First-principles data

Within PBE, a neutral B vacancy in Zn₃BN₃ (No. 123) (28-site supercell) is found to have a mean outward shift of the defect site's first shell of neighbours of 0.360 Å and a largest shift of a host atom of 0.360 Å. Within vdW-DF-cx, the (100) face of Mo₂Re (No. 69) (6.2 Å slab) is found to have a density of states within about 0.2 eV of the Fermi level of 0.628 states/eV per atom. A neutral Al vacancy (10-fold site) in RuCoAl₄ (No. 166) (relative to the pure elements, supercell of 24 atoms) was studied in PBE (remark: doubtful: it includes the strain energy of another functional's geometry), where its formation energy equals 1.92 eV. Within r²SCAN, the (010) face of Ga₂Al₃P₅ (No. 8) (7.7 Å slab) is found to have a surface energy of 0.98 J/m2. The (110) surface of FeCo2Zn (P4/mmm) (6.1 Å film) was studied in PET-OMat-S (machine-learned potential), where its surface energy equals 2.03 J/m2. Within HSE06@PBE, the (110) face of BeZnO₂ (No. 122) (7.5 Å slab) is found to have a calculated smallest direct gap of 4.712 eV. The (100) face of Pb₄SnSe₅ (No. 139) (4.3 Å slab) was studied in PBE, where its calculated band gap equals 1.34 eV. N-site C (next to 2 In and 4 Sc) in Sc₃InN₄ (No. 65) (1 in every 16 substituted) was studied in SevenNet-0 (machine-learned potential), where its substitution energy equals 2.62 eV. Within HSE03, N-site C (site 1 of 2) in Li₄H₃ZnN₃ (No. 44) (doped with 16.7% carbon) is found to have a calculated widest gap near the Fermi level of 1.692 eV, a calculated gap between filled and empty levels of 0.902 eV, a net spin moment of the cell of 1 μB and a largest spin moment on one atom of 0.374 μB. Within MACE-MPA-0 (machine-learned potential), Cu-site Zn in SrCu₂As₂ (No. 139) (1 in every 10 substituted) is found to have a substitution energy of -0.02 eV. A two-dimensional crystal of InSb₃Se₄Te₂ was studied in PBE (remark: doubtful), where its ionization energy equals 5.33 eV. The (010) face of SiO₂ (No. 33) (7.1 Å slab) was studied in PBE, where its electron affinity equals 3.78 eV. Experiment gives SiO2 (amorphous) an electron affinity of 0.9 eV (298 K).